Compound & Space group & System & Functional & Remark & Result \\
\hline
MgSSe$_{2}$Zn$_{2}$ & No. 119 & - & r²SCAN-L & - & hole eff. mass (directional harmonic avg.) 0.415 mₑ \\
As$_{4}$CuGe$_{3}$ & No. 31 & - & DFT (PBEsol) & - & V/N 22.4 A^3/atom \\
GeHf$_{2}$O$_{8}$Si & No. 65 & neutral H in an interstitial position (H$_{i}$), supercell size: 24 atoms & DFT (PBEsol) & - & computed width of the largest electronic gap close to E$_{F}$ 1.614 eV; computed energy gap between occupied and unoccupied states 0.000 eV \\
FeMn$_{3}$Ni$_{12}$ & No. 65 & neutral H in an interstitial position (H$_{i}$), supercell size: 32 atoms & DFT (r2SCAN) & - & electronic DOS in a window of about ±0.4 eV centered on the Fermi energy 0.500 states/eV per atom; degree of spin polarisation around E$_{F}$ -35.32 %; total spin moment per cell 44.1 μ_B; largest local spin magnetic moment μ$_{spin}$ 3.628 μ_B \\
AgMg$_{4}$Sc$_{3}$ (110) & No. 123 & 7.4 Å thick layer & SevenNet-l3i5 (machine-learned potential) & - & specific surface energy 0.80 J m-2 \\
C$_{6}$Hf$_{3}$NbTa$_{2}$ & No. 2 & - & hybrid DFT (HSE06) & - & electronic DOS in a window of about ±0.4 eV centered on the Fermi energy 0.224 states/eV per atom \\
Cd$_{2}$PbS$_{5}$Sn$_{2}$ & No. 12 & - & MS-PBEl & doubtful: it includes the strain energy of another functional's geometry & E$_{mix}$ (ref. Pb$_{3}$Cd$_{2}$S$_{5}$ and Sn$_{3}$Cd$_{2}$S$_{5}$, both C2/m) -0.633 meV atom⁻¹ \\
orthorhombic perovskite lanthanum manganese oxide & - & Cd at the Mn position (Cd$_{Mn}$), 1/8 substitution & vdW-DF-cx & - & total spin moment per cell 27 μ_B; largest local spin magnetic moment μ$_{spin}$ 3.785 μ_B \\
MoRh2Zn & P4/mmm & - & PET-OMAD-S (machine-learned potential) & - & minimum optical phonon frequency ω$_{min}$ at the Γ point (imaginary modes negative) 136.0 cm^-1 \\
LiSeAsS & Cm & (010) surface, 5.3 Å film & DFT (r2SCAN) & - & IP 5.61 eV \\
AsBi$_{3}$Sc$_{8}$Te$_{4}$ & No. 166 & P at the Te position (P$_{Te}$) (site 1 of 2), 1/8 substitution & DFT (PBEsol) & - & electronic DOS in a window of about ±0.4 eV centered on the Fermi energy 0.496 states/eV per atom \\
As$_{2}$In$_{4}$NP & No. 6 & Cd at the In position (Cd$_{In}$) (site 1 of 4), 1/16 substitution & r²SCAN+SOC & doubtful: it includes the strain energy of another functional's geometry & substitution energy 1.00 eV \\
Co$_{2}$PtRh (100) & No. 119 & 5.5 Å thick layer & r²SCAN+rVV10 & - & electronic DOS in a window of about ±0.2 eV centered on the Fermi energy 0.955 states/eV per atom; largest local spin magnetic moment μ$_{spin}$ 2.218 μ_B \\
CsIn$_{2}$K$_{3}$O$_{8}$Sc$_{2}$ & No. 12 & - & DFT (r2SCAN) & - & hole eff. mass (directional harmonic avg.) 1.151 mₑ; E$_{mix}$ (ref. K$_{2}$ScInO$_{4}$ and Cs$_{2}$ScInO$_{4}$, both P2/m) 21.70 meV atom⁻¹ \\
CHfRuW & No. 187 & Cr at the W position (Cr$_{W}$), 1/8 substitution & HSE12s & - & electronic DOS in a window of about ±0.4 eV centered on the Fermi energy 0.443 states/eV per atom \\
AuMg$_{2}$Y (110) & No. 63 & 12.1 Å thick layer & DFT (PBEsol) & - & electronic DOS in a window of about ±0.2 eV centered on the Fermi energy 0.679 states/eV per atom \\
C$_{2}$N$_{2}$NiS$_{2}$ & No. 12 & Fe at the Ni position (Fe$_{Ni}$), 1/4 substitution & r²SCAN+rVV10 & doubtful & total spin moment per cell 10 μ_B; largest local spin magnetic moment μ$_{spin}$ 3.273 μ_B \\
C$_{3}$GeSi$_{4}$ & No. 26 & neutral Ge on the Si site (Ge$_{Si}$) (next to 2 C), supercell size: 32 atoms & DFT (PBEsol) & - & computed width of the largest electronic gap close to E$_{F}$ 0.399 eV; computed energy gap between occupied and unoccupied states 0.399 eV \\
AsCu$_{3}$S$_{3}$Se & No. 8 & Cd at the Cu position (Cd$_{Cu}$) (site 1 of 2), 1/12 substitution & MS-PBEl & - & electronic DOS in a window of about ±0.4 eV centered on the Fermi energy 0.250 states/eV per atom \\
τ-manganese aluminum & No. 123 & Ge at the Al position (Ge$_{Al}$), 1/16 substitution & DFT (PBEsol) & doubtful: it relaxed to a cell whose proportions differ from the given one's by over 8% & substitution energy 0.20 eV \\
As$_{4}$GaIn$_{4}$Sb & No. 8 & - & DFT (PBEsol) & - & E$_{f}$ -0.17 eV per atom \\
Cd$_{2}$Cs$_{2}$Po$_{2}$S (010) & No. 12 & 7.1 Å thick layer & hybrid DFT (HSE06) & - & average distance from each atom to its closest neighbor 2.855 Å; slab thickness between the outermost nuclei 5.240 Å; min. internuclear distance 2.417 Å \\
Ga$_{2}$OY$_{4}$ (100) & No. 139 & 9.0 Å thick layer & r²SCAN+D3(BJ) & doubtful: the cells may differ in a second way, such as a distortion that only some of them made, so their differences needn't come from the stated change & vacuum work function 2.78 eV \\
Ni$_{2}$ScZr$_{2}$ (101) & No. 127 & 10.4 Å thick layer & hybrid DFT (HSE06) & - & electronic DOS in a window of about ±0.2 eV centered on the Fermi energy 0.700 states/eV per atom \\
MoNiP (010) & No. 62 & 10.9 Å thick layer & DFT (PBEsol) & - & electronic DOS in a window of about ±0.2 eV centered on the Fermi energy 0.626 states/eV per atom \\
CrPt5 & - & (010) film, about 12 Å thick, with Au for the outermost Pt & DFT (r2SCAN) & - & computed VBM–CBM gap 0.00 eV \\
BaH$_{4}$Mg (110) & No. 63 & 11.8 Å thick layer & PET-OMAD-S (machine-learned potential) & - & specific surface energy 0.57 J m-2 \\
15R-ZnS & R3m & Nb substituting for Zn (site 4 of 5), 6.67% Nb & PBEsol+DMFT & - & largest long-lived d-shell local moment in the paramagnetic state 2.581 μ_B; largest equal-time local magnetic moment of any d shell 2.794 μ_B \\
CuInSn$_{2}$ & No. 123 & neutral In monovacancy (V$_{In}$), supercell size: 32 atoms & HSEsol & - & electronic DOS in a window of about ±0.4 eV centered on the Fermi energy 0.339 states/eV per atom \\
Ca$_{2}$In$_{3}$Rh & No. 166 & neutral In on the Rh site (In$_{Rh}$), 24-atom host supercell, chemical potentials taken from the elemental phases & optB88-vdW & doubtful: it includes the strain energy of another functional's geometry & defect formation energy 0.73 eV \\
NaCrSe2 & P-3m1 & neutral Se vacancy, 36-atom cell & hybrid DFT (HSE06) & - & total spin moment per cell 29 μ_B; largest local spin magnetic moment μ$_{spin}$ 3.560 μ_B \\
Na2Li2NpO5 & Cm & - & PBEsol+U & - & magnetization M 0.10 Bohr magnetons per atom \\